ωB97M-V//r2SCAN+rVV10 run on hydroxylated α-cristobalite SiO₂(101) with 4.9 single silanols per nm², reaction O-Sb(OEt)2* + H2O + H2O → O-Sb(OH)(OEt)* + EtOH + H2O (co-reactant's ligand exchange; following O-H* + Sb(OEt)3 → O-Sb(OEt)2* + EtOH; the grafted Sb is bonded to one O of the surface), 1.63 nm² cell (remark: r2SCAN+rVV10 missed its lab check on barriers) finished: activation energy from the adsorbed state = 0.95 eV, saddle-point energy relative to the separated reactants = -0.29 eV, Ea,rev (from adsorbed products) = 0.23 eV, overall energy barrier including desorption (largest rise from any state to a later one) = 1.51 eV